{"formula": "Cl transfer to the surface (NiCl₂* → NiCl* + Cl*) on the Si-terminated NiSi₂(111) slab with a preadsorbed Ni layer of 15.6 atoms nm⁻²", "case": "supercell area of 1.15 nm²", "xc": "rev-vdW-DF2", "length of the breaking Ni-Cl bond in the transition state [Å]": 2.61, "magnitude of the imaginary vibrational wavenumber at the saddle point, slab kept rigid [1/cm]": 58, "net Bader charge of the adsorbate at the transition state [e]": -0.76, "ZPE correction to the forward barrier [eV]": -0.01}